Simulation summary

[transition-state theory on optB88-vdW//r²SCAN+rVV10 (no better than guessing on published processes)] bare Ru(0001) surface relative to amorphous SiO2 with 4.1 OH nm⁻², initial uptake of (ethylcyclopentadienyl)(pyrrolyl)ruthenium after the inhibitor acetylacetone (enol) (100 Pa; a layer with a one-molecule gap in each cell wherever it stays), precursor partial pressure 10 Pa (remark: r2SCAN+rVV10 missed its lab check on sticking probabilities; first steps on ideal surfaces, not a film's selectivity; one patch of a glass that a learned potential made; the slab has a lower form; this approach missed its lab check on selectivity; uptake on Ru(0001) is rough; uptake on SiO2 is rough): log10 of the uptake rate on Ru(0001) over that on SiO2 (150 °C) = 0.0